Na2VNbO6 (Fm-3m) by DFT (PBEsol) -> theoretical smallest valence-to-conduction band gap at the same k-point 0.556 eV
Ca3 O4 Zn1 (Pm-3m) by DFT (PBE) -> formation energy from the elements -2.49 eV/atom